Simulation summary

Compound; Space group; Theory; Remark; net magnetization [μ_B/atom]
Mg6Ti8N7; R-3m; r²SCAN; -; 0.00
chalcopyrite MgSiAs2; -; r²SCAN+rVV10; -; 0.00
AlTaO4 (aluminum tantalum oxide); I41md, No. 109; r²SCAN; -; 0.00
K3ZrSeBrF4; I4mm; r²SCAN; -; 0.00
Sc2In2N3 (scandium indium nitride); P3m1, No. 156; r²SCAN; -; 0.00
intermetallic TaRhZn; Cmcm, No. 63; r²SCAN; -; 0.00
Fe2Al2Si3 (iron aluminum silicide); Fmm2, No. 42; r²SCAN; the magnetic order is undecided; 0.00
Ti2TaO2N3; Cmcm, No. 63; r²SCANh; -; 0.00
CoGaGe2 (cobalt gallium germanide); P2/c, No. 13; r²SCAN; -; 0.00
CuAu2O4; Fddd; r²SCAN; -; 0.00
LaTaCuSi (lanthanum tantalum copper silicide); Pmma, No. 51; r²SCAN; -; 0.00
SrLaCuN2 (strontium lanthanum copper nitride); I41/amd, No. 141; r²SCAN; -; 0.00
HfSnWSe6 (hafnium tin tungsten selenide); P21/m, No. 11; r²SCAN+rVV10; -; 0.00
Ba3YInSb4; P63/mmc; r²SCAN; -; 0.00
PtWSe4; C2/m; r²SCAN+rVV10; -; 0.00
SrLaFe2HO5; P4/mmm; r²SCAN+U; -; 0.00
Zn3(BO3)2; R-3c, No. 167; r²SCAN; -; 0.00
CuCoCr2Te6 (copper cobalt chromium telluride); P-62m, No. 189; r²SCAN+rVV10; -; 0.00
RuIrTaSe6 (ruthenium iridium tantalum selenide); Cm, No. 8; r²SCAN+rVV10; -; 0.00
PCl5; P4/nmm, No. 129; r²SCAN+rVV10; -; 0.00
CaY2HfSe6 (calcium yttrium hafnium selenide); Fdd2, No. 43; r²SCAN; -; 0.00
intermetallic MnBe3; P4/mmm, No. 123; r²SCAN; -; 0.00
Ti2FeN (titanium iron nitride); P4/nmm, No. 129; r²SCAN; the magnetic order is undecided; 0.04
CoIr2Te4; Fd-3m; HSE; the magnetic order is undecided; 0.00